the reaction AlH2I* → AlH2* + I* on Al/Cu-terminated θ-CuAl2(101) was studied in RPBE//rev-vdW-DF2 (remark: the saddle has no imaginary mode on a rigid slab), where its transition-state energy relative to the adsorbed reactant equals 0.23 eV and its transition-state level on the energy profile, with the gas-phase reactant as zero equals -0.86 eV.

the reaction SiH2Cl2* → SiHCl2* + H* on Si-terminated IrSi(011) (axes b < a < c) precovered with 4.4 PF3 per nm² (1.57 nm² cell) was studied in optB88-vdW//rev-vdW-DF2 (remark: the same calculation in rev-vdW-DF2 missed its lab check on clean surfaces' barriers), where its transition-state energy relative to the adsorbed reactant equals 0.68 eV, its transition-state energy relative to the separately adsorbed products equals 0.63 eV, its transition-state level on the energy profile, with the gas-phase reactant as zero equals 0.22 eV and its ΔΔE_TS (covered − clean, each vs. gas phase) equals 0.61 eV.

Within optB88-vdW//rev-vdW-DF2, CH3CH(CH3)OH* → CH3CH(CH2)OH* + H* on Ir(111) with 1.9 hfac ligands per nm² preadsorbed (1.61 nm² cell, hfac: hexafluoroacetylacetonate) (remark: the same calculation in rev-vdW-DF2 missed its lab check on clean surfaces' barriers) is found to have a transition-state energy relative to the adsorbed reactant of 0.76 eV.

the reaction Ru(cymene)(chd)* → Ru(cyclo[C(CH(CH3)2)CHCHC(CH2)CHCH])(chd)* + H* on Ru(0001) precovered with 7.5 O per nm² (1.59 nm² cell, chd: 1,3-cyclohexadiene, cymene: p-cymene) was studied in r2SCAN+rVV10//rev-vdW-DF2 (remark: the same calculation in rev-vdW-DF2 missed its lab check on clean surfaces' barriers; includes a transfer of charge that depends on the cell, and is probably overstated), where its transition-state energy relative to the adsorbed reactant equals 0.57 eV.

Within optB88-vdW//rev-vdW-DF2, the reaction Al(N(CH3)2)(Me-amd)* → Al(N(CH3)2)* + Me-amd* on Al/Cu-terminated η2-CuAl(001) (axes b < c < a) (Me-amd: N,N'-dimethylacetamidinate) (remark: the same calculation in rev-vdW-DF2 missed its lab check; the saddle has no imaginary mode on a rigid slab; DFT didn't follow the whole path) is found to have a transition-state energy relative to the adsorbed reactant of 1.22 eV.

Within r2SCAN+rVV10//rev-vdW-DF2, the H-transfer step from adsorbed CHCCHCHCHCCH to the Rh(100) surface, CHCCHCHCHCCH* → CHCCHCHCHCC* + H* (remark: the same calculation in rev-vdW-DF2 missed its lab check) is found to have a transition-state energy relative to the adsorbed reactant of 0.84 eV.

SiH3Cl* → SiH3* + Cl* over Si-terminated CoSi2(111) in the presence of 1.8 PF3 per nm² (surface cell area 1.12 nm²) was studied in rev-vdW-DF2 (remark: this method missed its lab check on clean surfaces' barriers), where its transition-state energy relative to the adsorbed reactant equals 0.72 eV, its transition-state energy relative to the separately adsorbed products equals 1.33 eV, its transition-state level on the energy profile, with the gas-phase reactant as zero equals 0.37 eV and its ΔΔE_TS (covered − clean, each vs. gas phase) equals -0.09 eV.

Within RPBE//rev-vdW-DF2, TaI2* → TaI* + I* on Al-terminated Al3Ta(110) with 17.2 Al/nm² preadsorbed (surface cell area 1.4 nm²) (remark: the surface itself rearranges; an adsorbed state may be short-lived; the top lies below the separated reactants or products) is found to have a transition-state energy relative to the adsorbed reactant of 0.09 eV.

the reaction SiH(CH3)3* → SiH(CH3)2* + CH3* on Mo(110) precovered with 7.1 CH3 per nm² (1.12 nm² cell) was studied in optB88-vdW//rev-vdW-DF2 (remark: the same calculation in rev-vdW-DF2 missed its lab check on clean surfaces' barriers; the layer rearranges into a higher form than its reference, and a lower one may exist; only an estimate, as no saddle converged), where its transition-state energy relative to the adsorbed reactant equals 2.37 eV, its transition-state level on the energy profile, with the gas-phase reactant as zero equals 1.92 eV and its ΔΔE_TS (covered − clean, each vs. gas phase) equals 1.53 eV.

the reaction Pt(CH2CHCH2)2* → Pt(CH2CHCH2)* + CH2CHCH2* on Si-terminated PtSi(011) (axes b < a < c) precovered with 5.7 I per nm² (surface cell area 1.58 nm²) was studied in RPBE//rev-vdW-DF2 (remark: the surface itself rearranges; the layer rearranges into a higher form than its reference, and a lower one may exist; an adsorbed state may be short-lived; the reactant is unbound in this method, so this means little), where its transition-state energy relative to the adsorbed reactant equals 0.14 eV.

Within r2SCAN+rVV10//rev-vdW-DF2, surface decomposition of CHC* to C2* + H* on the Al termination of NiAl(100) (remark: the same calculation in rev-vdW-DF2 missed its lab check) is found to have a transition-state energy relative to the adsorbed reactant of 1.19 eV.

the dissociation of adsorbed RhCl(CO)2 into adsorbed Rh(CO)2 and Cl on Al/Rh-terminated RhAl(110) at a preadsorbed Rh coverage of 15.8 nm⁻² (surface cell area 1.01 nm²) was studied in r2SCAN+rVV10//rev-vdW-DF2 (remark: the same calculation in rev-vdW-DF2 missed its lab check on clean surfaces' barriers; the surface itself rearranges), where its transition-state energy relative to the adsorbed reactant equals 0.04 eV.